{"formula": "TiTaCu2", "sg": "Pmmm", "xc": "revPBE", "DOS within ~0.2 eV of EF [states/eV per atom]": 1.035, "average band velocity magnitude at EF [10⁵ m/s]": 3.729}
{"formula": "B2 nickel monoaluminide", "xc": "PBEsol", "DOS within ~0.2 eV of EF [states/eV per atom]": 0.413, "average band velocity magnitude at EF [10⁵ m/s]": 7.012}